Calculated properties

Formula, Functional, Energy relative to the initial configuration [eV]
"Si: silicon with 3 O added and 1 Si removed, structure 23282b", PBEsol, 0.69